{"compound": "Rh(CH2CHCH2)(CO) + H2S → RhH(CH2CHCH2)(SH)(CO) (gas phase, oxidative addition)", "method": "PBE0-D3(BJ)//ωB97X-D3(BJ)", "remark": "the same calculation in ωB97M-V missed its lab check on activation energies; part of the path wasn't followed, so the barrier may be higher", "enthalpy of the singlet transition state relative to the separated reactants at 298 K [kJ/mol]": -93.0}
{"compound": "silyl-transfer reaction In(CH3)3 + Si2Cl6 → In(SiCl3)(CH3)2 + SiCl3CH3 in the gas phase", "method": "PW6B95-D3(BJ)//ωB97X-D3(BJ)", "remark": "not checked against measurements; a lower saddle may exist", "ΔH_TS (298 K, singlet, step 2 of 2, vs. separated reactants) [kJ/mol]": 27.0}
{"compound": "gas-phase ligand exchange TaCp(CO)4 + AlCl3 → TaCl(CO)4 + AlCpCl2", "method": "ωB97M-V//ωB97X-D3(BJ)", "remark": "not checked against measurements", "ΔH_TS (298 K, singlet, step 1 of 2, vs. separated reactants) [kJ/mol]": 63.6}
{"compound": "the gas-phase reaction Hf(MeCp)2(CH3)2 + HOSiH2OSiH2OH → Hf(OSiH2OSiH2OH)(MeCp)2(CH3) + CH4", "system": "path: direct proton transfer from the second OH; second reactant: a molecular model of a pair of neighbouring silanols; surface modeled: silica", "method": "PW6B95-D3(BJ)//ωB97X-D3(BJ)", "remark": "not checked against measurements", "ΔH_TS (298 K, singlet, step 2 of 2, vs. separated reactants) [kJ/mol]": -142.3}
{"compound": "metathesis reaction ReF6 + AlCl3 → ReClF5 + AlCl2F in the gas phase", "method": "PBE0-D3(BJ)//ωB97X-D3(BJ)", "remark": "not checked against measurements; strong spin-orbit coupling is left out", "H(TS) − H(separated reactants) at 298 K, doublet path, step 2 of 2 [kJ/mol]": -13.9}
{"compound": "metathesis reaction ReF6 + AlI3 → ReF5I + AlFI2 in the gas phase", "method": "PBE0-D3(BJ)//ωB97X-D3(BJ)", "remark": "not checked against measurements; strong spin-orbit coupling is left out", "H(TS) − H(separated reactants) at 298 K, doublet path, step 1 of 2 [kJ/mol]": 7.0}
{"compound": "gas-phase oxygen atom transfer (OAT) reaction of CuI with N2O forming CuOI and N2", "method": "r²SCAN-D4//ωB97X-D3(BJ)", "remark": "the same calculation in ωB97M-V missed its lab check on activation energies; a far lower saddle may exist", "H(TS) − H(separated reactants) at 298 K for triplet step 2 of 2 [kJ/mol]": 90.8}
{"compound": "Pt(PF3)3 + HI → PtHI(PF3)3 (gas phase, oxidative addition)", "method": "ωB97M-V//ωB97X-D3(BJ)", "remark": "this method missed its lab check on activation energies; a lower saddle may exist; part of the path wasn't followed, so the barrier may be higher", "enthalpy of the singlet transition state relative to the separated reactants at 298 K [kJ/mol]": -14.5}